ωB97X-D3(BJ) gives gaseous AuMe3(PMe3)⁻ (doublet, in loosely held pieces, anion of: trimethyl(trimethylphosphine)gold) (remark: the ion is at best metastable) a zero-point energy EZP of 5.961 eV.
ωB97M-V//ωB97X-D3(BJ) predicts that gaseous MnCl(CO) (name: carbonylchloromanganese) (remark: not checked against measurements; spin-contaminated; the ion may have a lower form) has an AEA of 1.09 eV and an anion vertical detachment energy of 1.43 eV.
HSE06 predicts that a carbon interstitial (C(i)) in β-Si3N4 (P6_3/m) (charge 0, spin 1, about Cs symmetry, nucleus: Si with 4 N at 1.73 to 1.74 Å, 5.25 Å from the atom with the most spin) has an integrated spin magnetization in the atom's Voronoi volume of 0.003 electrons, an atomic s spin population ρs (PAW sphere) of 0.001 electrons and an atomic p spin population ρp (PAW sphere) of 0.001 electrons.
DLPNO-CCSD(T)/CBS//B3LYP-D4 plus ωB97M-V/SMD solvation with no outer waters and a literature proton hydration energy predicts that C9H8NO⁺ = C9H7NO + H⁺ in aqueous solution (ligand, in any protonation state: 8-hydroxyquinolinate) (remark: the same calculation in ωB97M-V/SMD missed its lab check; the method's mean absolute error on like measurements is 3.2 log units) has a negative base-10 logarithm of the acid dissociation constant at 25 °C of 2.6.